crystal; symmetry; system; method; volume [Å³/atom]
AsMgP; Pna2_1; -; PET-OMAD-S (machine-learned potential); 25.0
CrTa11; Cmmm; +0.8% biaxial strain in the (001) plane; GGA-PBEsol; 17.3
Sn2TiO4; P42/mbc; -; PET-OMAD-S (machine-learned potential); 15.1
AgAl2LiSe4; I-4; -; r2SCAN meta-GGA; 23.9
fcc argon; Fm-3m; at 4.5 GPa; PET-OMat-S+D3(BJ) (machine-learned potential); 29.4
Ag7Ga2; P-3m1; -; SevenNet-0 (machine-learned potential); 17.7
Pt2Ta5V; P-4m2; spins alternating (110) planes; GGA-PBEsol; 16.4
CsKZn2Sb2; P-3m1; -; PET-OMat-S (machine-learned potential); 35.0
CuNCO; P21/m; +0.75% biaxial strain in the (001) plane; PET-OMat-S+D3(BJ) (machine-learned potential); 13.5
BaSb; P63/mmc; -; vdW-DF-C09; 41.3
Gd2O6W; I-42m; -; CHGNet 0.3.0 (machine-learned potential); 15.2
Pb2SSnTe2; P-3m1; -; PET-OMat-S (machine-learned potential); 31.7
Nb2Ni; Cmmm; Cmmm order; r²SCAN+rVV10; 15.3
FeCo5Ga2; I4/mmm; +1% uniaxial strain along [100]; SevenNet-0 (machine-learned potential); 11.7
Hf3Mn4Ta; P4/mmm; -; GGA-PBEsol; 14.8
IrOSr6; P-31m; -; DFT-LDA; 35.1